| compound | case | functional | remark | +1/0 transition level above the VBM of bixbyite In2O3 [eV] |
|---|---|---|---|---|
| O vacancy with 2 N in place of 2 O beside it near the interface of amorphous Al2O3 on bixbyite In2O3(001) | located in bixbyite-type In2O3 at a distance of 0.0 Å from interface 1 | HISS | one site in one model; a metastable level in HSE06; the defect moves or rebonds away from this site; includes a wider rearrangement of the stack; the same calculation in HSE06 missed its lab check | 2.37 |